* α-cristobalite SiO2(101) with 4.9 single silanols per nm², band of the O-H stretch of hydrogen-bonded OH bonded to Si (one mode per cell) at the reacting site after the step O-HfCl3* + H2O → O-HfCl2(OH)* + HCl (earlier: HfCl4 binds at O-H and loses Cl as HCl), 1.6 nm² cell: r²SCAN+rVV10 (remark: such values missed their lab check in r2SCAN+rVV10; the product may have lower forms; rough for a hydrogen-bonded group) anharmonic wavenumber (Morse estimate) 3148 cm-1